Relaxed structures from a DFT study of the gas-phase insertion SiH2I2 + SiF2 → SiHF2SiHI2

They can include metastable forms and fragments. Learned potentials proposed many of the starting structures.

A free molecule (2 F, 2 H, 2 I and 2 Si atoms, singlet), relaxed in ωB97X-D3(BJ):
8
pbc="F F F"
F 1.278 1.953 0.145
Si 0.542 0.817 -0.699
H 1.551 0.095 -1.501
F -0.474 1.545 -1.689
Si -0.623 -0.593 0.728
H -1.652 0.042 1.578
I -1.67 -2.236 -0.695
I 1.048 -1.621 2.134
